First-principles data

crystal  theory  remark  activation barrier from the adsorbed reactant [eV]
CH₃C(C)OH* → CH₃C(C)O* + H* on Ru(0001)  r²SCAN+rVV10//rev-vdW-DF2  the same calculation in rev-vdW-DF2 missed its lab check  0.67